Calculated properties

InSn2SbSe5 in No. 8 was studied in rSCAN, where its DOS within ~0.4 eV of EF equals 0.223 states/eV per atom.